Calculated properties

At the r²SCAN level, an O atom (bonded to 4 In and 1 Zn; 3.00 Å from the defect) at an O vacancy (charge 0; the missing O was bonded to 2 In and 2 Zn; nearest metals In at 1.7 Å, Zn at 2.1 Å, In at 2.2 Å, Zn at 2.6 Å and Ga at 3.2 Å) in amorphous phase of In-Ga-Zn-O with 3:1:1 cation stoichiometry (remark: not checked against measurements; a learned potential made the glass; with the core hole its sign may differ) shows an initial-state contribution to the O 1s binding energy shift from the average over O atoms in the defect-free film of -0.39 eV and an O 1s BE shift (initial state only, same atom, defective minus pristine) of 0.15 eV.
At the rev-vdW-DF2 level, an ordered monolayer of the thiol C4H10S (R-SH → RS* + ½ H2, R = butyl) on (100) face of bare copper (3.94 molecules/nm², 1 per cell) (remark: this kind of calculation missed its lab check; without the metal adatoms that real thiolates bind) shows a z_max(molecules) − z_max(uncoated surface), excluding H atoms of 5.5 Å.